1. ZrGeTe4 (Cmc21, orthorhombic), (110) face, film 11.5 angstroms in thickness: DFT-LDA CBM depth below vacuum 4.5 eV
2. RbCsSiBrI5 (Imm2, orthorhombic), (010) face, film 7.9 angstroms in thickness: MS2 CBM depth below vacuum 4.7 eV
3. ZnHgMg2O4 (Amm2, orthorhombic), (010) face, film 15.9 angstroms in thickness: r2SCAN+rVV10 CBM depth below vacuum 5.1 eV
4. AuScGe (F-43m, cubic), (110) face, film 4.4 angstroms in thickness: GGA-PBE CBM depth below vacuum 3.8 eV
5. W3S4Se2 (Cm, monoclinic), sheet, 1L: PBE+D3(BJ) (remark: doubtful) CBM depth below vacuum 3.4 eV
6. zinc-blende CdTe (F-43m), (110) surface, 13.9 Å film: GGA-PBEsol CBM depth below vacuum 4.0 eV [measured: CdTe (cubic, F-43m): electron affinity 4.28 eV]
7. orthorhombic AlAgO2, (010) face, film 3.4 angstroms in thickness: HSE06@PBE CBM depth below vacuum 4.3 eV
8. NbN (I41md, tetragonal), (110) face, film 5.1 angstroms in thickness: BLYP CBM depth below vacuum 2.2 eV